DFT results

[r2SCAN+D3(BJ)] trigonal Nd₂O₂Se (space group P3̄m1): largest atomic spin magnetic moment = 2.677 μB
[PBEsol] monoclinic Cu₇NaO₄ (space group P2/m): V/N = 13.3 Å³ per atom
[WC] monoclinic Co₃TiHfGeSi₃ (space group Pm): theoretical VBM–CBM gap = 0.00 eV
[AM05] InBCO, nanosheet: lowest ω_opt(Γ) (< 0 if imaginary) = 72.60 cm-1
[HSE06@PBE] trigonal Al₄TeSeS₂ (space group P3m1), at the lattice parameters of Ga₄TeSeS₂: theoretical VBM–CBM gap = 1.32 eV
[LDA] Al3B5As8 (space group Pm), at 2 GPa: V/N = 16.0 Å³ per atom
[rSCAN] rhombohedral Tl₃AsS₃ (space group R3m): electron effective mass m* = 0.34 m₀
[MACE-MPA-0 (machine-learned potential)] SiSn (space group P-3m1): V/N = 27.3 Å³ per atom
[LDA] L10 GaTi: electronic DOS in a window of about ±0.2 eV centered on the Fermi energy = 0.739 states/eV per atom, mean Fermi velocity ⟨vF⟩ = 4.067 10⁵ m/s
[PET-OMat-S (machine-learned potential)] tetragonal InAu (space group P4/mmm), Cmmm symmetry prior to relaxation: Voigt–Reuss–Hill shear modulus = 3.99 GPa, E_Hill = 11.72 GPa, C11 = 71.32 GPa, C12 = 56.01 GPa, C13 = 56.62 GPa, C33 = 112.8 GPa
[PBE] cubic MoHfBaO₆ (space group F4̄3m) (remark: doubtful): lowest ω_opt(Γ) (< 0 if imaginary) = 31.94 cm-1
[MACE-MPA-0 (machine-learned potential)] rhombohedral InBSb₂ (space group R3m): bulk modulus K = 39 GPa